DFT results

tetragonal Fe1 Ir1 Mn4 [P4/nmm] by r2SCAN → volume 13.7 Å³ per atom
orthorhombic Ag1 Cu1 K2 O4 [Immm] by HSE06 → computed least direct gap 3.06 eV
RbCd4As3 [R-3m] by r²SCAN+rVV10 → shear modulus 22 GPa, Young's modulus 55 GPa
cubic Mn1 V3 [Pm-3n] by r2SCAN → density 6.61 g/cm³, energy above competing phases 56 meV/atom, cohesive energy 4.37 eV/atom
CsOsCl6 [R-3] by HSE06 → net magnetic moment 0.00 μB per atom
tetragonal Al1 Fe2 Pt2 [I4/mmm] by r2SCAN → largest atomic moment 3.04 μB, magnetisation 0.00 T, size of the spin polarisation at Fermi level 0.0 %, lead of parallel spins over the best other order -16 meV per magnetic atom
tetragonal Ag1 S2 Y1 [I41md] by HSE06 → computed band gap 1.88 eV
trigonal In1 K1 S6 Sn2 [P-31m] by PBE → formation energy -0.64 eV per atom
rhombohedral B3 Lu2 [R-3m] by r2SCAN → bulk modulus 137 GPa
monoclinic In2 Pd1 Se4 [C2/m] by r²SCAN+rVV10 → density 5.96 g/cm³, energy above competing phases 75 meV/atom, cohesive energy 3.45 eV/atom
orthorhombic Bi2 Cl1 N1 O4 [Cmm2] by r2SCAN → volume 16.0 Å³ per atom
orthorhombic I3 Sn1 Tl1 [Cmcm] by HSE06 → computed band gap 2.01 eV